Q: What does r2SCAN-D4//ωB97X-D3(BJ) give for gaseous WO2Br2 (name: dibromodioxotungsten) (remark: not checked against measurements)?
A: The IE_v is 10.89 eV, the adiabatic ionization energy (AIE) is 10.97 eV, the vertical electron affinity (VEA) is 1.55 eV, the EA_ad is 2.11 eV and the negative-ion vertical detachment energy is 2.68 eV.

Task: estimate the B2GP-PLYP-D3(BJ)//ωB97X-D3(BJ) result for gaseous HfCl3(OMe) (name: trichloro(methoxo)hafnium) (remark: not checked against measurements).
Answer: IE_v 11.46 eV, adiabatic ionization energy (AIE) 10.74 eV, EA_ad 0.53 eV and negative-ion vertical detachment energy 2.01 eV

Q: What does r2SCAN-D4//ωB97X-D3(BJ) give for gaseous GeCl3(OtBu) (name: (tert-butoxy)trichlorogermane) (remark: not checked against measurements)?
A: The IE_v is 9.96 eV, the vertical electron affinity (VEA) is 0.27 eV, the EA_ad is 1.71 eV and the negative-ion vertical detachment energy is 3.27 eV.

Task: estimate the B2GP-PLYP-D3(BJ)//ωB97X-D3(BJ) result for gaseous SbMe2(iPr) (name: isopropyldimethylantimony) (remark: not checked against measurements).
Answer: IE_v 8.12 eV and adiabatic ionization energy (AIE) 7.63 eV

Q: What does B2GP-PLYP-D3(BJ)//ωB97X-D3(BJ) give for gaseous [AlBr3]2 (name: aluminium tribromide dimer)?
A: The IE_v is 10.70 eV and the adiabatic ionization energy (AIE) is 9.59 eV.

Task: estimate the B2GP-PLYP-D3(BJ)//ωB97X-D3(BJ) result for gaseous Se(SiMe3)Cl (name: chloro(trimethylsilyl)selenium) (remark: not checked against measurements).
Answer: IE_v 8.61 eV, adiabatic ionization energy (AIE) 8.33 eV, vertical electron affinity (VEA) 0.31 eV, EA_ad 1.76 eV and negative-ion vertical detachment energy 3.16 eV

Q: What does CCSD(T)//ωB97X-D3(BJ) give for gaseous Sn(iPr) (name: isopropyltin) (remark: not checked against measurements)?
A: The IE_v is 6.66 eV, the adiabatic ionization energy (AIE) is 6.61 eV, the vertical electron affinity (VEA) is 0.95 eV, the EA_ad is 1.06 eV and the negative-ion vertical detachment energy is 1.05 eV.

Task: estimate the r2SCAN-D4//ωB97X-D3(BJ) result for gaseous Rh(PH3) (name: (phosphine)rhodium) (remark: not checked against measurements).
Answer: IE_v 7.00 eV, adiabatic ionization energy (AIE) 6.88 eV and vertical electron affinity (VEA) 0.43 eV

Q: What does r2SCAN-D4//ωB97X-D3(BJ) give for gaseous V(NEtMe)2 (name: bis(ethylmethylamido)vanadium) (remark: not checked against measurements)?
A: The IE_v is 6.20 eV, the adiabatic ionization energy (AIE) is 5.46 eV, the EA_ad is 0.42 eV and the negative-ion vertical detachment energy is 0.59 eV.

Q: What does ωB97M-V//ωB97X-D3(BJ) give for gaseous P(vinyl) (name: vinylphosphorus) (remark: not checked against measurements)?
A: The IE_v is 9.39 eV, the IE_ad (rearranged cation structure) is 8.72 eV, the adiabatic electron affinity EA_ad (anion undergoes rearrangement) is 0.68 eV and the vertical detachment energy of the rearranged anion is 1.10 eV.

Task: estimate the r2SCAN-D4//ωB97X-D3(BJ) result for gaseous Ti(OMe)3 (name: trimethoxotitanium) (remark: not checked against measurements).
Answer: IE_v 6.60 eV and adiabatic ionization energy (AIE) 6.40 eV

Task: estimate the B2GP-PLYP-D3(BJ)//ωB97X-D3(BJ) result for gaseous GaHCl2 (name: dichlorohydridogallium).
Answer: IE_v 11.65 eV

Q: What does ωB97M-V//ωB97X-D3(BJ) give for gaseous ReF4 (name: rhenium tetrafluoride) (remark: not checked against measurements)?
A: The IE_v is 11.06 eV, the adiabatic ionization energy (AIE) is 9.81 eV and the vertical electron affinity (VEA) is 3.00 eV.

Task: estimate the r2SCAN-D4//ωB97X-D3(BJ) result for gaseous TeOBr (name: bromooxotellurium) (remark: not checked against measurements).
Answer: IE_v 8.99 eV, adiabatic ionization energy (AIE) 9.00 eV and vertical electron affinity (VEA) 1.83 eV

Task: estimate the ωB97M-V//ωB97X-D3(BJ) result for gaseous CCl2I2 (name: dichlorodiiodomethane).
Answer: IE_v 9.40 eV

Task: estimate the ωB97M-V//ωB97X-D3(BJ) result for gaseous ZnS (name: zinc monosulfide) (remark: not checked against measurements).
Answer: IE_v 8.57 eV, adiabatic ionization energy (AIE) 8.52 eV, vertical electron affinity (VEA) 2.31 eV and negative-ion vertical detachment energy 2.39 eV

Task: estimate the CCSD(T)//ωB97X-D3(BJ) result for gaseous ReO2F2 (name: difluorodioxorhenium) (remark: not checked against measurements).
Answer: IE_v 10.03 eV, adiabatic ionization energy (AIE) 9.25 eV, vertical electron affinity (VEA) 2.06 eV, EA_ad 2.76 eV and negative-ion vertical detachment energy 3.49 eV

Task: estimate the r2SCAN-D4//ωB97X-D3(BJ) result for gaseous RuO(OH)2 (name: dihydroxooxoruthenium) (remark: not checked against measurements; a ground state's spin is unsure).
Answer: IE_v 9.29 eV, adiabatic ionization energy (AIE) 9.01 eV, vertical electron affinity (VEA) 1.67 eV and EA_ad 1.89 eV

Task: estimate the B2GP-PLYP-D3(BJ)//ωB97X-D3(BJ) result for gaseous MoO(NMe2) (name: (dimethylamido)oxomolybdenum) (remark: not checked against measurements).
Answer: IE_v 7.14 eV and adiabatic ionization energy (AIE) 7.06 eV

Q: What does CCSD(T)//ωB97X-D3(BJ) give for gaseous YCl2(OMe) (name: dichloro(methoxo)yttrium) (remark: not checked against measurements)?
A: The IE_v is 10.74 eV, the adiabatic ionization energy (AIE) is 9.94 eV, the vertical electron affinity (VEA) is 0.94 eV, the EA_ad is 1.12 eV and the negative-ion vertical detachment energy is 1.33 eV.

Task: estimate the CCSD(T)//ωB97X-D3(BJ) result for gaseous Si(vinyl)F2 (name: difluoro(vinyl)silicon) (remark: not checked against measurements).
Answer: IE_v 8.79 eV, adiabatic ionization energy (AIE) 7.45 eV, vertical electron affinity (VEA) 1.08 eV, EA_ad 1.79 eV and negative-ion vertical detachment energy 2.48 eV

Q: What does B2GP-PLYP-D3(BJ)//ωB97X-D3(BJ) give for gaseous Co(O)H (name: hydridooxocobalt) (remark: not checked against measurements; an electronic state is unsure)?
A: The IE_v is 11.53 eV.

Task: estimate the CCSD(T)//ωB97X-D3(BJ) result for gaseous PF2Cl (name: chlorodifluorophosphine).
Answer: IE_v 11.43 eV

Task: estimate the r2SCAN-D4//ωB97X-D3(BJ) result for gaseous Y(NH2) (name: amidoyttrium) (remark: not checked against measurements).
Answer: IE_v 5.66 eV and adiabatic ionization energy (AIE) 5.64 eV

Task: estimate the r2SCAN-D4//ωB97X-D3(BJ) result for gaseous HfOF (name: fluorooxohafnium) (remark: not checked against measurements).
Answer: IE_v 7.97 eV, adiabatic ionization energy (AIE) 7.84 eV, vertical electron affinity (VEA) 1.58 eV, EA_ad 1.58 eV and negative-ion vertical detachment energy 1.69 eV

Task: estimate the r2SCAN-D4//ωB97X-D3(BJ) result for gaseous IrOI (name: iodooxoiridium) (remark: not checked against measurements; a ground state's spin is unsure).
Answer: IE_v 9.17 eV, adiabatic ionization energy (AIE) 9.06 eV and EA_ad 2.64 eV

Q: What does CCSD(T)//ωB97X-D3(BJ) give for gaseous TaFCl3 (name: trichlorofluorotantalum) (remark: not checked against measurements)?
A: The IE_v is 7.83 eV, the adiabatic ionization energy (AIE) is 7.22 eV, the vertical electron affinity (VEA) is 1.18 eV, the EA_ad is 2.05 eV and the negative-ion vertical detachment energy is 2.90 eV.

Task: estimate the B2GP-PLYP-D3(BJ)//ωB97X-D3(BJ) result for gaseous MoO2S (name: dioxosulfidomolybdenum) (remark: not checked against measurements; spin-contaminated).
Answer: IE_v 10.17 eV

Q: What does CCSD(T)//ωB97X-D3(BJ) give for gaseous TaOI2 (name: diiodooxotantalum) (remark: not checked against measurements)?
A: The IE_v is 8.45 eV and the adiabatic ionization energy (AIE) is 8.16 eV.

Q: What does B2GP-PLYP-D3(BJ)//ωB97X-D3(BJ) give for gaseous InMe(OAc) (name: (acetato)(methyl)indium) (remark: not checked against measurements)?
A: The IE_v is 7.56 eV, the adiabatic ionization energy (AIE) is 6.47 eV, the vertical electron affinity (VEA) is 1.29 eV, the EA_ad is 1.81 eV and the negative-ion vertical detachment energy is 2.26 eV.

Q: What does ωB97M-V//ωB97X-D3(BJ) give for gaseous Rh(O)H2 (name: dihydridooxorhodium) (remark: not checked against measurements)?
A: The IE_v is 9.48 eV, the IE_ad (rearranged cation structure) is 8.52 eV, the vertical electron affinity (VEA) is 1.92 eV, the EA_ad is 2.09 eV and the negative-ion vertical detachment energy is 2.19 eV.

Q: What does B2GP-PLYP-D3(BJ)//ωB97X-D3(BJ) give for gaseous LaCp (name: (cyclopentadienyl)lanthanum) (remark: not checked against measurements; a ground state's spin is unsure; not a one-electron transition, so may not be a spectrum's first strong band)?
A: The IE_v is 4.91 eV.